Calculated properties

- cubic boron nitride, Ni replacing B, charge -1, spin 1, about Cs symmetry, nucleus: B with 4 N at 1.51 to 1.59 Å, 2.59 Å from the atom with the most spin, mean of 2 alike: r²SCAN on HSE06 geometries (remark: in a test radical the isotropic part was over 25% off the all-electron value) ¹¹B Fermi contact term A<sub>iso</sub> -2.41 MHz, dipolar hyperfine coupling T of ¹¹B (A∥ = a<sub>iso</sub> + 2T) 1.11 MHz